First-principles data

r2SCAN ΔSCF on HSE06 geometries run on Si₃N₄/Si(001) stack, N atom (bonded to 3 Si at 1.72 to 1.78 Å; 4.2 Å from the defect's centre; 0.3 Å into the amorphous Si3N4 from the interface) at a Si vacancy (charge -1; spin moment 1 μB; 3.8 Å into the Si from the interface) in a stack (remark: atoms' shifts narrowly missed their lab check; one small model of the interface; the mean of any spin-split line; atoms move off their sites) finished: core-level N 1s binding-energy shift (relative to the same atom without the defect) = -0.41 eV
r2SCAN ΔSCF on r2SCAN+rVV10 geometries run on hydroxylated monoclinic HfO2(-111), with 2.3 terminal OH and 2.3 bridging OH per nm², N atom (in C8H24N4Ta; bonded to 2 C and Ta, and to Hf of the surface) of the adsorbed product of the step O-H* + Ta(NMe2)5 → O-Ta(NMe2)4* + HNMe2, coverage 0.76 per nm² (remark: not checked against measurements; the product may have lower forms) finished: core-level N 1s binding-energy shift (relative to N bonded to 2 C and Ta in gaseous Ta(NMe2)5, a mean over 5 such atoms) = -0.08 eV, initial-state part of the N 1s shift (relative to N bonded to 2 C and Ta in gaseous Ta(NMe2)5, a mean over 5 such atoms) = 0.78 eV, final-state (screening) part of the N 1s shift (relative to N bonded to 2 C and Ta in gaseous Ta(NMe2)5, a mean over 5 such atoms) = -0.86 eV